First-principles data

119Sn Mössbauer spectroscopy of Fe2Ti3SnP6O24 in P1 was studied in DFT-r2SCAN, where its isomer shift against CaSnO3 or SnO2 (Sn) equals -0.22 mm/s, its quadrupole splitting (Sn) equals -0.15 mm/s, its field gradient Vzz (Sn) equals 1.69 ×10²¹ V/m² and its field gradient's asymmetry (Sn) equals 0.52.